Simulation summary

beta-cristobalite SiO2 (I-42d), +4.5% biaxial strain in the (110) plane by GGA-PBEsol → lowest Γ-point phonon frequency excluding acoustic modes (imaginary reported as negative) 89.57 cm-1